First-principles data

crystal, system, functional, remark, nuclear quadrupole coupling constant C_Q of ¹⁷O [MHz]
melt-quenched amorphous InGaZnO4 (quench rate 3 K/ps), "O atom (bonded to 3 Ga; 2.80 Å from the defect) at an O vacancy (charge +2; the missing O was bonded to 1 In and 2 Ga; nearest metals Ga at 2.2 Å, In at 2.5 Å, Ga at 2.7 Å, Ga at 3.2 Å and In at 3.7 Å)", LAK on r2SCAN geometries, such values missed their lab check; a learned potential made the glass; includes a lasting rearrangement of the glass, 3.78